Within DFT (r2SCAN), monoclinic Zn₂Au₄Ca₃ (space group C2/m, #12) is found to have a wavelength (dip in reflectance) of 500 nm and a reflectance (dip in reflectance) of 56 %.